DFT results

| compound | symmetry | system | method | remark | result |
|---|---|---|---|---|---|
| Na4LiF5 | R-3m | - | WC | - | computed VBM–CBM gap 6.42 eV |
| Sc₂MnBiO₆ | R3 | - | DFT (PBE) | - | magnetic moment per atom 0.40 Bohr magnetons per atom |
| ordered Ba₀.₅Sr₀.₅TiO₃ | R3m | - | PBEsol+U | doubtful | directionally averaged hole effective mass (harmonic mean) 1.308 m0 |
| Ba2LaAg5S6 | C2/m | +2.4% biaxial strain in the (001) plane, other dimensions held | DFT (PBEsol) | - | directionally averaged hole effective mass (harmonic mean) 0.737 m0; E_strained − E_unstrained 10.01 meV atom⁻¹; avg. in-plane stress (+ = tension) 2.809 GPa |